[HISS] H_i near the SiO2/Si0.75Ge0.25(110) interface, Si0.75Ge0.25 coherently strained to Si, 0.1 Å into the Si0.75Ge0.25 from interface 2, bonded to 1 O at charge +1, bonded to 1 Si at charge -1 (remark: one site in one model; shallow levels aren't counted; its depth differs with its charge): stable charge state q at E_F = E_V (Si0.75Ge0.25) = 1 e, stable charge q at the Si0.75Ge0.25 conduction-band edge Fermi level position = -1 e
[TASK] Si vacancy (V_Si) near the interface of a coherent Si0.75Ge0.25 film on Si(001), depth 3.4 Å in Si (interface 1), site coordinated by 4 Si (remark: one site in one model; shallow levels aren't counted; a nearby site is lower; a lower state of another sort isn't counted): stable charge state q at E_F = E_V (Si0.75Ge0.25) = 0.00 e, stable charge q at the Si0.75Ge0.25 conduction-band edge Fermi level position = -2 e
[DFT-HSE06] Si dangling bond (backed by two Ge and one O) with added S near the interface of HfO2/SiO2 on Si0.75Ge0.25(001) strained to Si, 0.4 Å deep in Si0.75Ge0.25 from interface 4, the bottom (001) face of Si0.75Ge0.25 in contact with SiO2 (remark: one site in one model; shallow levels aren't counted; a lower structure may be missing): stable charge state q at E_F = E_V (Si0.75Ge0.25) = 0.00 e, stable charge q at the Si0.75Ge0.25 conduction-band edge Fermi level position = -1 e